First-principles data

WC gives ordered Zr0.5Ti0.5N (#166) (at p = 20 GPa) a density of states within about 0.2 eV of the Fermi level of 0.364 states/eV per atom. r2SCAN gives Rh1 Ta2 (#140) (at the lattice parameters of Zr2Rh) a density of states within about 0.2 eV of the Fermi level of 0.993 states/eV per atom. r2SCAN gives Cd3ZnTe2Se2 (Amm2) a longest distance from Cd to its first shell of neighbours of 2.811 Å. SCAN gives MnCo2B (Pnma) a net magnetic moment of 1.43 μB per atom.